r²SCAN+rVV10 gives the niobium carbide (100)/Y2BiO2(103) interface a work of separation of 1.31 J/m^2, a minimum interfacial distance of 2.14 Å and a contact potential difference of -0.0576 eV.

r²SCAN+rVV10 predicts that the sodium bromide (100)/hexagonal cadmium selenide (10-10) interface has a work of separation of 0.253 J/m^2, a minimum interfacial distance of 2.80 Å and an interfacial dipole shift of -0.785 eV.

r²SCAN+rVV10 predicts that the palladium(110)/beryllium sulfide (110) interface (remark: this method failed a lab check: work of separation) has a work of separation of 1.49 J/m^2.

r²SCAN+rVV10 gives the LuIr2(110)/magnesium silicon nitride (010) interface (remark: this method failed a lab check: work of separation) a work of separation of 2.34 J/m^2.

r²SCAN+rVV10 predicts that the terbium nitride (100)/monoclinic bismuth vanadate (010) interface has a work of separation of 1.23 J/m^2, a minimum interfacial distance of 2.37 Å and an interfacial dipole shift of -1.11 eV.

r²SCAN+rVV10 gives the indium phosphide (110)/orthorhombic barium titanate (010) interface a work of separation of 1.12 J/m^2, a minimum interfacial distance of 2.22 Å and an interfacial dipole shift of 1.56 eV.

r²SCAN+rVV10 gives the SmSF(001)/gallium arsenide (110) interface a work of separation of 0.695 J/m^2, a minimum interfacial distance of 2.48 Å and an interfacial dipole shift of -0.236 eV.

r²SCAN+rVV10 predicts that the Nb5Se4(100)/aluminum(110) interface has a work of separation of 1.07 J/m^2, a minimum interfacial distance of 2.62 Å and a contact potential difference of -0.123 eV.